DFT results

Compound  System  Functional  Remark  Result
HCO adsorbed on Ru(0001) precovered with 1.3 cod per nm²  1.59 nm² cell, cod: 1,5-cyclooctadiene  rev-vdW-DF2  this method missed its lab check on clean surfaces  E_form (ref. CH4(g), H2O(g), H2(g)) 1.13 eV
HfCp2 adsorbed on Hf/N-terminated HfN(100)  -  RPBE//rev-vdW-DF2  the same calculation in rev-vdW-DF2 missed its lab check  formation energy referenced to solid Hf and gas-phase CH4 and H2 12.05 eV
oxygen vacancy (V_O) close to the interface between amorphous La2O3 and amorphous HfO2  d = 0.5 Å from interface 1 into a-La2O3, first shell 1 Hf / 3 La, E_F = E_V (a-La2O3), μ ref. O2 molecule  HISS  one site in one model; not checked against measurements  formation energy (q = +1) 2.52 eV; formation energy (q = 0) 6.72 eV; formation energy (q = -1) 11.60 eV; formation energy (q = -2) 16.76 eV
cyclo[CH2CH2CHCHCH] adsorbed on Al/Cu-terminated η2-CuAl(001) (axes b < c < a)  -  optB88-vdW//rev-vdW-DF2  the same calculation in rev-vdW-DF2 missed its lab check  formation energy w.r.t. CH4(g) + H2(g) 3.83 eV
interstitial H near the Al2SiO5/GaN(0001) interface  at 2.3 Å from interface 2 into amorphous Al2SiO5 (GaN (000-1), N face, against Al2SiO5), q = +1: bonded to 2 O, q = -1: bonded to 1 Al, E_F at the VBM of GaN, relative to the isolated H2 molecule  HISS  one site in one model; not checked against measurements  formation energy (q = +1) -2.57 eV; formation energy (q = -1) 3.56 eV
CH3CCHC adsorbed on Al-terminated Ni2Al3(10-11)  -  rev-vdW-DF2  this method missed its lab check  formation energy w.r.t. CH4(g) + H2(g) 3.59 eV
CH adsorbed on (112)-oriented, Si-terminated tetragonal WSi2 after predeposition of 14.5 Si atoms per nm²  lateral cell area: 1.24 nm²  optB88-vdW//rev-vdW-DF2  the same calculation in rev-vdW-DF2 missed its lab check on clean surfaces; the search may have missed a lower arrangement of the layer  formation energy w.r.t. CH4(g) + H2(g) 0.47 eV
O-vacancy defect in a-Ga-Sn-Zn-O of metal composition Ga:Sn:Zn = 1:2:4 (atomic)  mean across sites, E_F at CBM, reservoir ½O2  DD-PBE0  a learned potential made the glass; not checked against measurements  defect formation energy, q = +2 4.16 eV
COH on ZrSi2(021) (axes c < a < b), Si termination  -  RPBE//rev-vdW-DF2  the same calculation in rev-vdW-DF2 missed its lab check  E_form (ref. CH4(g), H2O(g), H2(g)) 2.47 eV
Ir(CH2CHCH2)2(CH2CCH2) adsorbed on Ir(111) with a precoverage of 5.0 CH3C nm⁻²  lateral cell area: 1.61 nm²  optB88-vdW//rev-vdW-DF2  the same calculation in rev-vdW-DF2 missed its lab check on clean surfaces  formation energy referenced to solid Ir and gas-phase CH4 and H2 8.60 eV; change in adsorbate binding energy from the clean surface (positive = weakened, negative = strengthened) 1.60 eV
C-on-Hf substitutional defect near the amorphous HfO2/amorphous SiO2 heterointerface  0.1 Å into the amorphous SiO2 from interface 2, at a site bonded to 7 O, Fermi level at the VBM of amorphous HfO2, against graphite and hcp Hf  hybrid DFT (HSE06)  one site in one model; includes a wider rearrangement of the stack; not converged with the cell's size; its depth differs with its charge; a hybrid's energy for a metal is a doubtful reference; not checked against measurements  formation energy (q = +2) 5.54 eV
Rh(CH2CHCHCH2)Cp adsorbed on Rh(211) precovered with 1.7 (Cp) per nm²  lateral cell area: 1.78 nm²  optB88-vdW//rev-vdW-DF2  the same calculation in rev-vdW-DF2 missed its lab check on clean surfaces; the search may have missed a lower arrangement of the layer  formation energy (against Rh(CH2CHCHCH2)Cp(g)) -2.72 eV; change in adsorbate binding energy from the clean surface (positive = weakened, negative = strengthened) 1.07 eV
Ga on As's site near the interface of HfO2 on GaAs(110)  3.1 Å into the GaAs from interface 1, the upper (110) face of GaAs against HfO2, at a site bonded to 4 Ga, Fermi level at the VBM of GaAs, against α-Ga and grey As  DFT (r2SCAN)  one site in one model; includes a wider rearrangement of the stack; not converged with the cell's size; not checked against measurements  formation energy (q = +2) 2.45 eV
nitrogen incorporated in place of oxygen in an amorphous In-Ga-O network (In-to-Ga ratio of 1 to 5)  average of 4 sites where the defect anion has 1 In and 3 Ga neighbors, Fermi level at the CBM, relative to ½N2 and ½O2  hybrid DFT (HSE06)  a learned potential made the glass; not checked against measurements, and a related check on crystals missed  defect formation energy, q = -1 3.28 eV
F on O's site in amorphous In-Ga-Zn oxide (In:Ga:Zn = 1:1:2)  at an O site originally bonded to Ga at 1.79 Å, Ga at 1.85 Å, Zn at 1.94 Å, Fermi level at the conduction band minimum, against ½F2 and ½O2  HISS  a learned potential made the glass; not checked against measurements; one site in one model; it settled at another place or with other bonds  defect formation energy, q = +1 -0.16 eV
atomic H adsorbed on Mo(321) precovered with 14.4 NH per nm²  1.11 nm² cell  rev-vdW-DF2  this method missed its lab check on clean surfaces; the search may have missed a lower arrangement of the layer  formation energy E_f with respect to gaseous H2 -0.77 eV; change in adsorbate binding energy from the clean surface (positive = weakened, negative = strengthened) -0.01 eV
Cu on Ga's site near the interface of amorphous Al2O3 on amorphous InGa3Zn2O8  0.4 Å into the amorphous InGa3Zn2O8 from interface 1, at a site bonded to 4 O, Fermi level at the VBM of amorphous InGa3Zn2O8, against fcc Cu and α-Ga  HISS  one site in one model; includes a wider rearrangement of the stack; not converged with the cell's size; an unsure charge correction; a broken-symmetry spin state; its depth differs with its charge; a hybrid's energy for a metal is a doubtful reference; not checked against measurements  formation energy (q = +4) -2.99 eV
atomic H adsorbed on Ni-terminated δ-Ni2Si(100) (axes b < a < c) precovered with 5.7 CO per nm²  1.05 nm² cell  rev-vdW-DF2  this method missed its lab check on clean surfaces  formation energy E_f with respect to gaseous H2 -0.16 eV; change in adsorbate binding energy from the clean surface (positive = weakened, negative = strengthened) 0.11 eV
one F atom replacing one O atom in amorphous In-Ga-Zn oxide (In:Ga:Zn atomic ratio 2:3:1)  site-averaged, E_F at the CBM, relative to ½F2 and ½O2  HISS  a learned potential made the glass; not checked against measurements  defect formation energy, q = +1 -0.37 eV
Cl at an interstitial site in low-density amorphous InGaZnO4, ρ = 5.53 g cm⁻³  site where it relaxes to chloride at q = -1, with Cl–Zn bonds of 2.23 and 2.44 Å, Fermi level at the CBM, referenced to ½Cl2  hybrid DFT (HSE06)  a learned potential made the glass; not checked against measurements; one site in one model  defect formation energy, q = -1 -1.42 eV
Al(N(CH3)2)(C2H5)* on D0₂₃-ZrAl3(110) (Al-terminated)  -  RPBE//rev-vdW-DF2  the same calculation in rev-vdW-DF2 missed its lab check  energy of formation from Al(s), CH4(g), NH3(g) and H2(g) 2.81 eV
Ge on Si's site near the interface of SiO2 on Si0.75Ge0.25(001) strained to Si  5.8 Å into the amorphous SiO2 from interface 1, at a site bonded to 4 O, Fermi level at the VBM of Si0.75Ge0.25, against Ge and Si  DFT (r2SCAN)  one site in one model; not checked against measurements  formation energy (q = 0) 3.76 eV
one F atom replacing one O atom in amorphous In-Ga-Zn oxide (In:Ga:Zn atomic ratio 1:3:2)  O site, originally CN = 3 with r(O–Ga) = 1.87, 1.87, 1.88 Å, E_C − E_F = 0, w.r.t. ½F2 and ½O2  HSE06 (relaxed in HSE06)  a learned potential made the glass; not checked against measurements; one site in one model  defect formation energy, q = +1 0.24 eV
As vacancy in the interface region of Al2O3 on As-terminated In0.5Ga0.5As(001)  1.1 Å into the In0.5Ga0.5As from interface 1, the upper As-terminated (001) face of In0.5Ga0.5As against Al2O3, at a site bonded to 1 Al + 1 Ga + 1 In, Fermi level at the VBM of In0.5Ga0.5As, against grey As  hybrid DFT (HSE06)  one site in one model; not checked against measurements  formation energy (q = -1) 2.63 eV